Simulation summary

ErGePd2 (space group Pnma) was studied in DFT-r2SCAN, where its elastic modulus c$_{44}$ equals 42.4 GPa, its elastic modulus c$_{55}$ equals 54.5 GPa and its elastic modulus c$_{66}$ equals 55.8 GPa.

tetragonal ZrTiGa$_2$ (space group P4/mmm, #123) was studied in DFT-r2SCAN, where its unscreened intraband plasma energy equals 4.18 eV, its first (lowest) plasmon energy equals 15.91 eV, its α$_s$ (opaque sample) equals 45 %, its T$_{lum}$ (film thickness 10 nm) equals 28 % and its average interband contribution to Im(ε) in the 800–2500 nm range equals 33.

Within DFT-r2SCAN, monoclinic CeGd$_3$S$_4$ (space group C2/m, #12) is found to have a spontaneous magnetization of 0.38 T and a degree of spin polarisation at the Fermi energy of -10 %.

Within r²SCAN+U+rVV10, monoclinic CoMnO$_4$ (space group P2/m, #10) is found to have a volume per atom of 10.2 Å³ per atom.

Within r²SCAN+rVV10, PdNTe (space group P21/c) is found to have a width of the hyperbolic frequency range of 0.35 eV and an average interband contribution to Im(ε) in the 800–2500 nm range of 17.

monoclinic KPbAcO$_3$ (space group P2$_1$/m, #11) was studied in DFT-HSE06, where its computed band gap equals 3.13 eV.

Within DFT-HSE06, orthorhombic RbIn(SeO$_3$)$_2$ (space group Pnma, #62) is found to have a computed minimum direct band gap of 4.83 eV and a computed E$_g$^SOC of 4.83 eV.

Within r²SCAN+U, orthorhombic MgNiF$_4$ (space group Cmmm, #65) is found to have an elastic modulus c$_{44}$ of 53.6 GPa, an elastic modulus c$_{55}$ of 47.3 GPa and an elastic modulus c$_{66}$ of 19.1 GPa.